DFT results

Ni3Pt4Cu [P4/mmm] / PBEsol+SOC / net magnetization: 0.35 μ_B/atom